Calculated properties

When an O atom (bonded to 2 Ga and 1 Zn; to 1 In and 2 Ga without the defect; 2.89 Å from the defect) at interstitial H (charge -1; as a hydroxyl; nearest metals Zn at 2.5 Å, In at 2.5 Å, In at 2.6 Å, Zn at 2.6 Å and In at 3.6 Å) in reduced-density amorphous InGaZnO4 (ρ = 5.24 g cm⁻³) is calculated with HSE06 on r²SCAN geometries (remark: such values missed their lab check; a learned potential made the glass; metals trap two of the electrons, and in HSE06 such forms are almost never as stable as charge +1; includes a lasting rearrangement of the glass), the nuclear quadrupole coupling constant C_Q of ¹⁷O is 5.54 MHz.